First-principles data

rev-vdW-DF2 run on α-cristobalite SiO₂(101) slab bearing 4.9 single silanols (≡Si-OH) per square nanometer of surface, band of the skeletal bend at CH bonded to two C and Ru (mixed with the Ru-C stretch of C bonded to O and Ru; skeletal bend at Ru bonded to six C and O; the lower in wavenumber of 2 such; one mode per cell) at the reacting site after the step Ru(chd)(CO)3 → Ru(chd)(CO)2* + CO (chd = 1,3-cyclohexadiene), computational cell 1.6 nm² in area (remark: such values missed their lab check in r2SCAN+rVV10; the product may have lower forms) finished: harmonic frequency ω = 532 cm^-1
rev-vdW-DF2 run on ruthenium(0001) carrying a quarter monolayer of oxygen in hcp hollows, (2×2), band of the C-H stretch of CH3 bonded to N (the lower in wavenumber of 2 such; one mode per cell) at the reacting site after the step SiMe3(NMe2) → SiMe3* + NMe2*, computational cell 1.0 nm² in area (remark: such values missed their lab check in r2SCAN+rVV10; the product may have lower forms) finished: harmonic frequency ω = 2574 cm^-1
RPBE at r2SCAN's lattice run on o-HfO₂ in Pca2₁, carbon substituting for oxygen (C_O), charge +3, at a 4-fold site of O, C1 symmetry, local vibrational mode: the highest of 2 (remark: its lab check passed, but had no case like this) finished: harmonic frequency ω = 1024 cm^-1